DFT results

compound, system, method, remark, result
gaseous GaCl2(dmp)⁻, "doublet, rearranged, anion of: dichloro(3-dimethylaminopropyl)gallium", ωB97X-D3(BJ), -, shortest Ga–Cl distance 2.293 Å; shortest Ga–C distance 2.025 Å; Ga-N internuclear distance 4.155 Å
isolated neutral Mn–W diatomic system, "lowest state found, E(AB) − E(A) − E(B)", scalar-relativistic CCSD(T), "not checked against measurements; lacks spin-orbit coupling, which matters here", pair potential V(r) at r = 1.8 Å -0.104 eV; pair potential V(r) at r = 2 Å -0.700 eV
"TaO(OH)2–OTaO(OH)2 + H3O⁺(aq) (Ta–O acid hydrolysis, Ta2O5 cluster model)", "1 further explicit water, etchant at 1 mol/L, hydrolysis", ωB97M-V/SMD//B3LYP-D4, "this method missed its lab check; rough, as its top isn't a saddle; the metal has fewer neighbors than in many solids, so may react far more easily than its film; the metal may hold too few waters; with so few waters the separated reactants lie too high, so the etchant seems too reactive; ωB97M-V's barriers on metals are below measured ones; forms with a further bridge, which can be much lower, were left out", gas-phase electronic contribution to the activation free energy at 25 °C 131.0 kJ/mol; continuum solvation contribution to the Gibbs energy of activation at 25 °C -83.1 kJ/mol; zero-point correction to the Gibbs free energy barrier at 25 °C 5.4 kJ/mol; finite-temperature enthalpy correction to the Gibbs free energy barrier (without ZPVE) at 25 °C -3.5 kJ/mol; entropy term (-TΔS) of the free energy barrier at 25 °C 8.4 kJ/mol
anatase TiO2, "H(i)-V(O) complex, charge +1, atom: Ti with 6 O at 1.91 to 2.02 Å, 4.3 Å from the defect", PBEsol ΔSCF on r2SCAN geometries, "such values missed their lab check, which had only other elements; the H fills the vacancy", Ti 2p BE shift vs. pristine crystal 0.16 eV